Crystal  Symmetry  System  Method  Remark  Result
CoAuIn  P3m1  (11$\bar{2}$0) slab, t$_{film}$ = 8.9 Å  HSEsol  doubtful: it includes the strain energy of another functional's geometry  surface formation energy 0.95 J/m²
CdHg$_{3}$Zn$_{2}$S$_{6}$  P3m1  Al on the Zn site (site 1 of 2), 12.5% Al doping  r²SCAN+rVV10  -  computed width of the largest electronic gap close to E$_{F}$ 0.416 eV; computed ε(lowest unoccupied) − ε(highest occupied) 0.000 eV
In$_{4}$Ga$_{4}$SeTe$_{7}$  Pm  neutral antisite In on the Ga sublattice (site 2 of 4), 32-site supercell, all Δμ = 0 relative to the elemental phases  HSE06+D3(BJ)  doubtful: it includes the strain energy of another functional's geometry  formation energy E$_{f}$ -0.05 eV
TaTi$_{3}$V$_{6}$W$_{2}$  R3m  -  r²SCAN+SOC  -  mean density of states in a window of roughly ±0.4 eV centred on E$_{F}$ 1.470 states/eV per atom
BiAs$_{3}$S$_{6}$  P2$_{1}$/m  atomically thin sheet, layer count 1  HSE12  -  ionisation energy 5.84 eV
MgAu$_{2}$AgAl$_{2}$  P$\bar{3}$m1  (10$\bar{1}$0) slab, t$_{film}$ = 11.6 Å  PET-MAD-S 1.6 (machine-learned potential)  -  surface formation energy 1.22 J/m²
RbKAuAs  Ama2  Cd on the Au site, 1/8 substitution  LDA  doubtful  total spin magnetic moment of the cell 0.006 μ_B; max. atomic spin moment m$_{s}$ 0.000 μ_B
Rb$_{2}$OsF$_{2}$Cl$_{4}$  C2/m  -  SOGGA11  -  max. atomic spin moment m$_{s}$ 1.391 μ_B